DFT results

Formula, Space group, System, Theory, Remark, Result
amorphous SiO2 surface at a coverage of 4.1 OH per nm², -, "intact adsorbed tBuOH, adsorbate coverage of 0.69 per nm²", r2SCAN on r2SCAN+rVV10 geometries, "one small patch, and a learned potential made the glass; the surface is metastable, as it has a lower form", shift of the vacuum level by the adsorbate (relative to the adsorbate-free surface) 0.12 eV
the aqueous cleavage of the Si-O bond of Si(OSiH3)(CH3)2-OSiH3 (a cluster model of a low-k organosilicate) by two HF, -, "3 further explicit waters, etchant at 1 mol/L, its parts already together, direct path with no adduct", ωB97M-V/C-PCM//B3LYP-D4, this method missed its lab check, "Gibbs energy of the reactant complex relative to the separated reactants (25 °C) 36.5 kJ/mol; Gibbs energy of the transition state relative to the separated reactants (Si-F forms, Si-O breaks and 5 H transfers, 25 °C) 88.9 kJ/mol; Gibbs energy of the product complex relative to the separated reactants (25 °C) 27.1 kJ/mol"
rutile TiO2, P42/mnm, "Os on Ti's site, net spin 1 μB at charge +3 and 2 μB at charge +2", DFT (r2SCAN), depends on the cell's size; this method missed its lab check, transition level above valence band (+3/+2) 0.77 eV; transition level below conduction band (+3/+2) 1.45 eV
amorphous InGaZnO4 (cooled at 3 K/ps), -, "O atom (bonded to 1 In, 2 Ga and 1 Zn; 3.32 Å from the defect) at interstitial H (charge +1; as a hydroxyl; nearest metals Ga at 2.5 Å, In at 2.7 Å, Ga at 2.9 Å, In at 3.1 Å and Zn at 3.1 Å)", HSE06 on r2SCAN geometries, such values missed their lab check; a learned potential made the glass, quadrupole coupling C_Q of ¹⁷O -2.04 MHz
zircon (ZrSiO4), -, "F_O-Vac_O, ground-state configuration in each charge state", DD-r2SCAN, not checked against measurements, "lowest principal value of the elastic dipole (positive if it expands the crystal) (charge +3, Fermi level at the valence band top) 1.8 eV; middle principal value of the elastic dipole (positive if it expands the crystal) (charge +3, Fermi level at the valence band top) 4.7 eV; highest principal value of the elastic dipole (positive if it expands the crystal) (charge +3, Fermi level at the valence band top) 15.8 eV"
wurtzite AlN, P63mc, "Ca on Al's site next to Li on Al's site, charge 0, spin 1/2, about C1 symmetry, nucleus: N with 1 N at 1.39 Å, 2 Al at 1.99 to 2.01 Å, 1 Li at 2.04 Å and 1 Ca at 2.48 Å, with the most spin", r2SCAN on HSE06 geometries, "the sign means little, as η is near 1", quadrupole coupling eQVzz/h of ¹⁴N -3.91 MHz
"initially bare Mo(110), then modified (added H: 7.2 per nm²)", -, "recoil ejection of MoH from the surface, kick along the outward normal to the group MoH as a whole with ligands that it shared with its neighbours, which has 10 Mo-Mo, 1 Mo-H and 2 H-Mo bonds to the surface and whose Mo lies 1.11 Å below the highest atom, 0.84 nm² cell at 0 K, one trajectory after a recoil of 8.089 eV", r2SCAN molecular dynamics, -, gain in potential energy (at 145.93 fs) 7.18 eV; gain in potential energy (at 196.18 fs) 7.33 eV
"Sr-substituted Pbca Hf0.5Zr0.5O2 (antipolar orthorhombic), Sr/(all cations) = 3.12%, compensating O vacancy site fraction = 1.56%", -, "+1% biaxial strain relative to the polar phase's (001) plane, lowest-energy orientation for this phase, one Zr16Hf15SrO63 SQS cell", DFT (r2SCAN), not checked against measurements, theoretical band gap (counting any defect levels) 4.45 eV
additional O atom in a-ZrB2, -, mean of the model structures, DFT (r2SCAN), "not checked against measurements; a most stable site has a host atom moved to another place, and a lower one may have been missed; a cell of the glass isn't fully settled; the settled glass's own saddles weren't calculated, which makes the barrier unsure; a learned potential made the glass", zero-point correction to the activation energy of diffusion -0.01 eV
bare β-Si3N4(0001), -, "reaction SiH(NMe2)3 → SiH(NMe2)2* + NMe2* (dissociative adsorption), 1.50 nm² cell", rev-vdW-DF2//r2SCAN+rVV10, not checked against measurements, "adsorption energy before reaction (negative if bound) -3.63 eV; reaction energy (from the separated reactants to the product) -2.54 eV; reaction energy (from the separated reactants to the product, at the best site found) -4.61 eV"
reaction IrO(Cp)* → Ir(Cp)* + O* on Ir(211), -, -, harmonic transition-state theory on rev-vdW-DF2, "this method missed its lab check on barriers; an adsorbate's ring lies on the surface, and has nearly left its metal", log10 of the forward rate constant in s⁻¹ (200 °C) 9.1; log10 of the forward rate constant in s⁻¹ (300 °C) 9.7; log10 of the forward rate constant in s⁻¹ (400 °C) 10.2
symmetric Σ5 [001] tilt grain boundary on the (210) plane of CsCl-type NiAl containing Ru in place of Al, -, 1.36 solute atoms/nm², r2SCAN + Landauer transport, this method missed its lab check on pure metals' clean boundaries; may not be converged, specific resistance added to the clean boundary's 0.146 fΩ m²; specific resistance 0.964 fΩ m²; mean electron reflection probability 49.5 %; Landauer conductance per area 0.5136 ×10¹⁵ S/m²